Computed values

Crystal	System	Method	Remark	¹⁷O quadrupole coupling constant (C_Q) [MHz]
low-density amorphous InGaZnO₄ (5.24 g/cm³)	O atom (bonded to 3 In; 3.76 Å from the defect) at an O vacancy (charge +2; the missing O was bonded to 2 In and 1 Zn; nearest metals In at 2.0 Å, In at 2.1 Å, Zn at 2.3 Å, Ga at 3.1 Å and Zn at 3.2 Å)	HSE06 on r²SCAN geometries	such values missed their lab check; a learned potential made the glass; includes a lasting rearrangement of the glass	4.18